DFT results

mBEEF run on monoclinic C16H6Cl2N4 in No. 14, at p = 4 GPa finished: electron effective mass = 1.82 m_e
HSE06 hybrid DFT run on Cd2Zn4STe2Se3 in Cm, -3% biaxial strain in the (001) plane (remark: doubtful: two programs disagree under PBEsol) finished: energy relative to the unstrained cell = 17.26 meV/atom
HSE06 hybrid DFT run on CsRbNiC2 in P-6m2, on the lattice of CsRbPtC2 finished: computed smallest direct gap = 1.882 eV
PET-OMat-S (machine-learned potential) run on cubic arsenic monosulfide in No. 225 (remark: doubtful: it includes the strain energy of another functional's geometry) finished: energy relative to the C2/c structure = 347.4 meV/atom
DFT (PBEsol) run on tetragonal GaRuMn2 in No. 123 (remark: not the ground state) finished: lowest optical phonon at the zone centre (negative if imaginary) = 114.0 cm⁻¹
r2SCAN meta-GGA run on CsK3S2 in P-4m2, on the lattice of CsRb3S2 finished: computed smallest direct gap = 2.327 eV
HSE06 hybrid DFT run on tetragonal MgLiBN2 in No. 119 finished: lattice constant a = 3.770 Å, lattice constant c = 8.860 Å, density = 1.848 g/cm³, mean distance to the nearest neighbour = 1.633 Å [expt.: MgLiBN2 (tetragonal): density 1.81 g/cm³ (X-ray density)]
AM05 run on orthorhombic Ga2SbP2As in No. 25 (remark: doubtful: it includes the strain energy of another functional's geometry) finished: formation energy = 0.02 eV/atom
PBEsol+DMFT run on rhombohedral MoH3F3 in No. 160, at p = 12 GPa finished: largest lasting moment of a d shell in the paramagnet = 0.016 μB, largest instantaneous moment of a d shell = 1.323 μB
vdW-DF3-opt1 run on orthorhombic RuMo3CN in No. 44, uniaxially strained by +1% along [100] (remark: doubtful: the average over energy may be far from the value at the Fermi level itself, and can even change the other way) finished: density of states within about 0.2 eV of the Fermi level = 0.690 states/eV per atom
r²SCAN+rVV10 run on orthorhombic Ir2TaYSb2 in No. 31 (remark: doubtful: it includes the strain energy of another functional's geometry) finished: formation energy = -0.88 eV/atom
HSE06 hybrid DFT run on Sc2RuPd in Fm-3m (remark: doubtful: it includes the strain energy of another functional's geometry) finished: formation energy = -0.94 eV/atom
MACE-MPA-0 (machine-learned potential) run on orthorhombic CuCoFe2B4 in No. 44, uniaxially strained by -0.8% along [100] finished: volume = 7.9 Å³/atom
BLYP run on trigonal Hg2Cd2STe3 in No. 156 finished: computed band gap = 0.00 eV
r²SCAN+rVV10 run on trigonal Sn3HfS6Se2 in No. 156 finished: hole mass (harmonic mean over directions) = 0.524 m_e
DFT (PBEsol) run on monoclinic Sn2CoCu3Ag2 in No. 6, at p = 6 GPa finished: volume = 14.4 Å³/atom
HSE06 hybrid DFT run on tetragonal Sn3AgAu4Ca2 in No. 115 finished: computed band gap = 0.00 eV
HSE06 hybrid DFT run on cubic lithium tetracyanoborate in No. 215 finished: Poisson's ratio (Hill average) = 0.390, longitudinal speed of sound in a polycrystal = 5.574 km/s, transverse speed of sound in a polycrystal = 2.366 km/s, elastic Debye temperature = 311.7 K
DFT (PBEsol) run on tetragonal Sn2InAu4Sb in No. 139 finished: formation energy = -0.12 eV/atom
PET-MAD-S 1.6 (machine-learned potential) run on orthorhombic TiHf3C3N in No. 38 finished: lowest optical phonon at the zone centre (negative if imaginary) = 116.2 cm⁻¹
r2SCAN meta-GGA run on VTiCN in R3m finished: formation energy = -1.23 eV/atom
AM05 run on Ge2TeS3 in C2 finished: volume = 27.9 Å³/atom
DFT (PBEsol) run on cubic Li7Zn in No. 225 (remark: without LO-TO splitting) finished: highest zone-center phonon = 399 cm-1
MACE-MPA-0 (machine-learned potential) run on orthorhombic Zr3HfO8 in No. 21 finished: lowest optical phonon at the zone centre (negative if imaginary) = 103.7 cm⁻¹